crystal  case  method  remark  result
Hf_B defect in a freestanding h-BN monolayer  -  r2SCAN+rVV10+SOC  depends on the cell's size; the electrons may not be bound; such values missed their lab check  (0/-) CTL above the VBM 5.28 eV; ε(0/-1) − E_vac -0.76 eV
pristine (110) surface of rutile TiO2  ordered monolayer of the carboxylic acid C7H5F9O2 (R-COOH → RCOO* + H*, R = 1H,1H,2H,2H-perfluorohexyl, H* on a surface anion), molecules packed at 3.49 per nm², 2 to a cell  rev-vdW-DF2  sensitive to the slab's thickness; protons moved, so the layer isn't quite the equation's product  number of gauche defects in the chains 1 per cell; number of adsorbate–surface bonds averaged over the molecules 1.5 per molecule; avg. bond length, adsorbate O to substrate Ti 2.12 Å